{"compound": "CaYSeS (11-20) surface", "space_group": "R3m", "system": "film thickness 9.9 Å", "method": "DFT-LDA", "work function [eV]": 2.78}